DFT results

decomposition of surface-bound CH3OH to surface-bound CH2OH and H on Ru(0001) with 11.8 coadsorbed F atoms per nm², surface cell area 1.02 nm²
functional: optB88-vdW//rev-vdW-DF2
remark: the same calculation in rev-vdW-DF2 missed its lab check on clean surfaces' barriers; the barrier may be too high, as the path starts above the reactants' lowest state; any barrier to entering the layer is left out
energy of the transition state relative to the gas-phase reactant: 0.11 eV